Computed values

Task: estimate the GGA-PBE result for YTaO4 in P-4m2.
Answer: lattice constant a 3.592 Å, lattice constant c 5.433 Å, density 7.910 g/cm³, mean distance to the nearest neighbour 2.105 Å and shortest distance from Ta to another atom 2.028 Å
Measurements on YTaO4 (phase not stated) find a density of 7.5 g/cm³ (Nb-activated phosphor).

Task: estimate the MACE-MPA-0 (machine-learned potential) result for Mg2GeSiO6 in R3, rhombohedral.
Answer: elastic constant C44 85.22 GPa, Poisson's ratio (Hill average) 0.250, longitudinal speed of sound in a polycrystal 8.613 km/s, transverse speed of sound in a polycrystal 4.976 km/s and elastic Debye temperature 775.1 K